Calculated properties

Co4 Cu1 Ta1 (#216), +1.5% isotropic strain within the (001) plane | DFT (LDA) | N(E) within ~0.2 eV of E<sub>F</sub> 1.381 states/eV per atom | electron spin polarization in an energy window around E<sub>F</sub> -53.66 % | largest on-site spin moment 0.766 μB
Cd1 Mg2 Se1 Te4 Zn2 (#8) | optPBE-vdW (remark: doubtful: it includes the strain energy of another functional's geometry) | ΔH<sub>f</sub> -0.7 eV atom⁻¹